Compound & Space group & System & Theory & Remark & Result \\
\hline
diffusion of ruthenium along the Σ3 (112)[11̄0] symmetrical tilt grain boundary in face-centered cubic rhodium & - & - & RPBE & the same calculation in r2SCAN missed its lab check & activation enthalpy of diffusion in the [11̄0] direction, including any defect formation enthalpy 2.54 eV; activation enthalpy of diffusion in the [111̄] direction, including any defect formation enthalpy 2.52 eV \\
diamond cubic Si & Fd-3m & Bi on Si's site next to S on Si's site, in its lowest form at each charge & r2SCAN & - & V_rel (q = +1, EF = VBM) 13.7 Å3; ΔV_rel (q = +1, EF = EC) 10.8 Å3; slope of defect formation energy vs. (001) biaxial tensile strain, charge state +1, Fermi level at VBM -105 meV/%; dE_f/dε for uniaxial stress ∥ [110] (ε > 0 in tension, q = +1, EF = E_VBM, min. over orientations) -94 meV/%; formation energy change per unit tensile strain under [110] uniaxial stress, highest value over orientations, q = +1, EF at the valence band maximum -4 meV/% \\
otherwise bare GaSb(110) & - & reaction Ga(CH3)2* → GaCH3* + CH3* (decomposition of an adsorbed fragment; the group's CH3 moves to a surface Ga atom that is three or more bonds from its site, and its Ga atom bonds to a surface Sb atom that is two bonds from its site) at two bonded surface atoms (Ga-CH3 and Sb-Ga(CH3)2), 1.58 nm² cell & r2SCAN+rVV10 & this method missed its lab check on barriers; a lower path may exist & Ea from the start of the path 0.97 eV; reverse barrier height Eb,rev 0.31 eV \\
O vacancy with added H and Cl near the interface of nitrided SiO2 on the polar faces of 4H-SiC & - & 0.9 Å into the amorphous SiO2 from interface 1, the Si face, (0001), of 4H-SiC against nitrided SiO2 & HISS & one site in one model; not checked against measurements & passivation reaction energy (negative if exothermic) exchanging atoms with H2 molecules and Cl2 molecules (Fermi level at mid-gap of 4H-SiC) -2.68 eV; passivation reaction energy (negative if exothermic) from HCl (Fermi level at mid-gap of 4H-SiC) -1.66 eV \\
dehydroxylated α-quartz SiO₂(0001) with siloxane bridges & - & etch step (*O)3SiF + HF(g) + HF(g) → (*O)2SiF2 + *OH + HF(g) (HF breaking the Si-O back bond, with a second HF as the proton's relay; once the site has reacted with 1 HF), 1.44 nm² cell & r2SCAN+rVV10 & - & product Si-F bond length (new bond) 1.57 Å; product O-H bond length (new bond) 0.96 Å \\
O vacancy near the interface of a HfO₂ and SiO₂ bilayer on Si(110), HfO₂ outermost & - & 1.2 Å into the amorphous SiO2 from interface 1, the upper (110) face of Si against SiO2, at a site bonded to 2 Si & HSE06 & one site in one model; the defect moves or rebonds away from this site & total spin moment in charge state 0 0.00 Bohr magnetons; shortest Si-Si distance across the vacancy in charge state 0 2.35 Å \\
InAl3P4 & P-43m & Au on Al's site, an ordered alloy & DD-RSH-CAM & - & nearest-neighbour distance dNN of Au (neighbour: P), charge -1 2.46 Å; displacement of Au from the lattice site in charge state -1 0.00 Å; nearest-neighbour distance dNN of Au (neighbour: P), charge -2 2.46 Å; displacement of Au from the lattice site in charge state -2 0.01 Å \\
rhombohedral lanthanum aluminum oxide & R3̄c & Hf–Sr complex (Hf_Al–Sr_La), charge 0, atom: O with 1 Al at 1.85 Å, 1 Hf at 2.01 Å, 3 La at 2.53 to 2.99 Å and 1 Sr at 2.79 Å, 2.0 Å from the defect & PBEsol ΔSCF on r2SCAN geometries & such values missed their lab check & O 1s binding energy shift with respect to the pristine bulk 0.24 eV \\
alpha-calcium fluoride & - & Va_Ca-mediated Cd_Ca diffusion, path: the lowest for long-range travel, charge -2 & r2SCAN & a rival form or path lies close; not checked against measurements & ΔP_min, lowest principal value of the transition-state elastic dipole tensor less the orientational average of the ground-state one (P > 0 for expansion) -2.1 eV; intermediate principal component of the activation elastic dipole, saddle point minus orientation-averaged ground state (positive if it expands the crystal) 7.2 eV; highest principal value of the activation elastic dipole tensor (saddle point minus orientation-averaged ground state, positive for expansion) 12.5 eV \\
Ir(CH₂CHCH₂) adsorbed on Ir(111) already carrying 5.8 N adatoms per square nanometre & - & 1.03 nm² cell & optB88-vdW//rev-vdW-DF2 & the same calculation in rev-vdW-DF2 missed its lab check on clean surfaces & formation energy with Ir(s), CH₄(g) and H₂(g) as reference states 3.15 eV; E_ads − E_ads(clean surface), positive if weaker 0.35 eV \\
surface decomposition of AlHF₂* to AlHF* + F* on the Al termination of Ni₂Al₃(101̄1) & - & - & RPBE//rev-vdW-DF2 & - & activation energy (Ea) relative to the adsorbed reactant state 0.48 eV; apparent activation barrier, referenced to the gas-phase reactant -1.34 eV \\
ordered Hf₀.₅Zr₀.₅O₂ & Pc & W–Y complex (W_Hf–Y_Zr), an ordered alloy, in its lowest form at each charge & DD-r2SCAN & not checked against measurements & V_rel (q = -1, EF = VBM) 4.4 Å3; ΔV_rel (q = -1, EF = EC) 2.3 Å3 \\
the aqueous cleavage of the Si-H bond of SiH2(CH3)-H (a cluster model of hydrogen-rich SiC or SiCO) by HF & - & 3 further explicit waters, etchant at 1 mol/L, direct path with no adduct & ωB97M-V/SMD//B3LYP-D4 & this method missed its lab check & electronic energy ΔE of the prereaction complex referenced to the free reactants -12.2 kJ mol⁻¹; electronic energy of the transition state with respect to the isolated reactants, Si-F bond forming while Si-H breaks with transfer of 4 H 53.0 kJ mol⁻¹; electronic energy of the product complex relative to the isolated reactants -68.9 kJ mol⁻¹ \\
Al/Nb co-substituted Sr₅Ti₄O₁₃ (Ruddlesden-Popper phase, 1 Al and 1 Nb replacing Ti in 2 f.u.) & - & lowest arrangement found, stress-free, space group C2, the ideal Ruddlesden-Popper cell's axes a ≤ b & PBEsol & the same calculation in r2SCAN+rVV10 missed its lab check & soft-mode frequency ωs in the a direction 44 cm-1; polar soft-mode frequency ωSM along b 56 cm-1; c-axis soft-mode frequency 164 cm-1; a-axis soft-mode contribution normalized to the a-axis ionic dielectric constant 0.14; soft-mode dielectric strength normalised to the sum over all polar phonons (E ∥ b) 0.17; soft-mode fraction of the ionic dielectric constant along c 0.26 \\
ZrO₂ on SiO₂ (both amorphous) & - & O atom (bonded to 3 Zr at 2.06 to 2.13 Å; 2.6 Å from the defect's centre; 2.1 Å into the amorphous ZrO2 from the interface) at interstitial H (charge -1; 0.4 Å into the amorphous SiO2 from the interface) in a stack & HSE06 & one small model of the interface; includes a wider rearrangement of the stack & IAO partial charge on O in the ground state -0.78 e \\
C & Fd-3m & Sn on C's site next to interstitial C, charge -2, Cs symmetry, local vibrational mode: the 2nd highest of 6 found about its light atoms & r2SCAN & the defect has a further local mode, which wasn't calculated & fractional contribution of the defect's carbon atom to the kinetic energy of the mode 0.58; modal kinetic energy fraction (one C at 1.38 Å from the defect C) 0.20; modal kinetic energy fraction (one C at 1.37 Å from the defect C) 0.16; modal kinetic energy fraction (one C at 1.32 Å from the defect C) 0.03; vibration angle of the defect's C atom from a ⟨111⟩ direction 12 ° \\